First-principles data

Q: What does r2SCAN+rVV10 give for monoclinic Y5Te2 (C2/c)?
A: The field gradient Vzz (Te) is 5.14 ×10²¹ V/m² and the field gradient's asymmetry (Te) is 0.91.

Q: What does r²SCAN give for orthorhombic Al4Co2HfSc (Amm2)?
A: The field gradient Vzz (Sc) is -3.95 ×10²¹ V/m², the field gradient's asymmetry (Sc) is 0.54, the quadrupole coupling size (Sc) is 21.0 MHz, the highest NQR line (Sc) is 4.37 MHz, the field gradient Vzz (Hf) is -25.6 ×10²¹ V/m² and the field gradient's asymmetry (Hf) is 0.59.

Q: What does r2SCAN+U+rVV10 give for monoclinic CuPb2Cs3Cl9 (C2/m)?
A: The field gradient Vzz (Pb) is -9.92 ×10²¹ V/m², the field gradient's asymmetry (Pb) is 0.31, the field gradient Vzz (Cu) is -15.1 ×10²¹ V/m², the field gradient's asymmetry (Cu) is 0.01, the quadrupole coupling size (Cu) is 80.1 MHz and the highest NQR line (Cu) is 40.0 MHz.

Q: What does r²SCAN give for tetragonal AuNiFe2 (P4/mmm)?
A: The field gradient Vzz (Fe) is 5.01 ×10²¹ V/m², the field gradient's asymmetry (Fe) is 0.06, the field gradient Vzz (Ni) is -1.86 ×10²¹ V/m², the field gradient's asymmetry (Ni) is 0.00, the quadrupole coupling size (Ni) is 7.27 MHz and the highest NQR line (Ni) is 3.63 MHz.